Computed values

Co3Cd4 [C2/m] was studied in PET-OMat-S (machine-learned potential), where its enthalpy of formation equals 0.29 eV atom⁻¹.